Compound & Symmetry & Case & Functional & Mean distance to the nearest neighbour [Å] & Height between the outermost atoms [Å] & Lattice constant a [Å] & Lattice constant b [Å] \\
\hline
HfSnS2Se2 & Cm & sheet, 1 layer & PBE+D3(BJ) & 2.581 & 3.115 & 3.661 & 6.557 \\